Task: estimate the DFT-HSE06 result for Ag3Pd2Sn [C2].
Answer: density of electronic states g(E) within roughly 0.4 eV on either side of the Fermi level 0.278 states/eV per atom and energy of mixing ΔE$_{mix}$ (reference states: Pd$_{5}$Sn and Ag$_{5}$Sn, both in space group R32) -34.10 meV per atom

Q: What does HISS give for a neutral Pd vacancy (next to 4 Mg, 4 Pd and 4 Pt) in Mg2PtPd3 [Cmmm] (36-atom cell)?
A: The density of electronic states g(E) within roughly 0.4 eV on either side of the Fermi level is 0.284 states/eV per atom.

Q: What does DFT-HSE06 give for LaPdGeP [P4/nmm]?
A: The density of electronic states g(E) within roughly 0.4 eV on either side of the Fermi level is 0.378 states/eV per atom.

Task: estimate the DFT-PBEsol result for a Ni dopant on a Si site (Ni$_{\mathrm{Si}}$) in CaF2-type CoSi$_{2}$ (1 out of 32).
Answer: density of electronic states g(E) within roughly 0.4 eV on either side of the Fermi level 0.411 states/eV per atom

Task: estimate the DFT-r2SCAN result for tetragonal Pd$_{5}$AuIn$_{2}$ [I4/mmm, no. 139] (remark: doubtful).
Answer: density of electronic states g(E) within roughly 0.4 eV on either side of the Fermi level 0.461 states/eV per atom

Q: What does DFT-HSE06 give for TiTaIr2Co4 [P4mm]?
A: The density of electronic states g(E) within roughly 0.4 eV on either side of the Fermi level is 0.304 states/eV per atom.

Task: estimate the DFT-r2SCAN result for V5Pd7 [C2/m].
Answer: density of electronic states g(E) within roughly 0.4 eV on either side of the Fermi level 0.947 states/eV per atom

Q: What does DFT-PBEsol give for hexagonal Au$_{3}$Ag$_{3}$Ga [P6$_{3}$/m, no. 176]?
A: The density of electronic states g(E) within roughly 0.4 eV on either side of the Fermi level is 0.281 states/eV per atom.

Q: What does DFT-HSE06 give for a sheet of Pd5BiSe2?
A: The density of electronic states g(E) within roughly 0.4 eV on either side of the Fermi level is 0.303 states/eV per atom.

Task: estimate the vdW-DF2 result for a Ni dopant on a Ru site (Ni$_{\mathrm{Ru}}$) in hexagonal Mg$_{7}$Y$_{3}$Ru [P6$_{3}$/mmc, no. 194] (1 out of 4).
Answer: density of electronic states g(E) within roughly 0.4 eV on either side of the Fermi level 0.717 states/eV per atom

Q: What does DFT-HSE06 give for triclinic TiNb$_{4}$TaC$_{6}$ [P1, no. 1]?
A: The density of electronic states g(E) within roughly 0.4 eV on either side of the Fermi level is 0.271 states/eV per atom.

Q: What does BEEF-vdW give for a Mg dopant on a Sr site (Mg$_{\mathrm{Sr}}$) in triclinic Ba$_{5}$Sr$_{4}$Ca$_{4}$ [P$\bar{1}$, no. 2] (1 out of 8)?
A: The density of electronic states g(E) within roughly 0.4 eV on either side of the Fermi level is 1.429 states/eV per atom.

Task: estimate the DFT-r2SCAN result for an Al dopant on a Zn site (Al$_{\mathrm{Zn}}$) (next to 12 Zn) in cubic PdZn$_{7}$ [Fm$\bar{3}$m, no. 225] (1 out of 28).
Answer: density of electronic states g(E) within roughly 0.4 eV on either side of the Fermi level 0.264 states/eV per atom

Q: What does HSEsol give for a neutral Pd vacancy in MgPd4Zn2Ga [P4/mmm] (32-atom cell)?
A: The density of electronic states g(E) within roughly 0.4 eV on either side of the Fermi level is 0.267 states/eV per atom.

Q: What does DFT-PBEsol give for a Rb dopant on a Cs site in tetragonal Zn4CsAs3 [P4/mmm] (1 of 4 replaced)?
A: The density of electronic states g(E) within roughly 0.4 eV on either side of the Fermi level is 0.083 states/eV per atom.

Task: estimate the N12 result for a Nb dopant on a Sc site (Nb$_{\mathrm{Sc}}$) in tetragonal Sc$_{2}$CoAl$_{8}$ [P4/mmm, no. 123] (1 out of 8).
Answer: density of electronic states g(E) within roughly 0.4 eV on either side of the Fermi level 0.352 states/eV per atom